amorphous HfO2 between W(110) electrodes with 6.2 more O per nm², W atom (bonded to 1 H at 1.85 Å, 2 O at 2.14 to 2.18 Å and 6 W at 2.70 to 3.29 Å; bonded to the added H; in the electrode's outer plane) at interstitial H (1.2 Å outside the electrode's outer plane) in a stack; LAK ΔSCF on r2SCAN geometries (remark: atoms' shifts narrowly missed their lab check; one small model of the interface; the stack has a lower, rebuilt form); ΔEB(W 4f) relative to the same atom in the defect-free system 0.11 eV